First-principles data

We ran AM05 on W2MoN3 (space group P-6m2) (biaxial ε∥ = +2%, (0001) plane) and found that its cell volume per atom is 10.2 Å3/atom. When ordered In0.75Ga0.25Te (space group Pm) is calculated with r2SCAN+D3(BJ), the cell volume per atom is 34.4 Å3/atom. We ran PBE on SnSi6C7 (space group I-4m2) and found that its cell volume per atom is 11.2 Å3/atom. We ran MACE-MPA-0 (machine-learned potential) on MnFeB2 (space group Pmc21) and found that its cell volume per atom is 7.9 Å3/atom.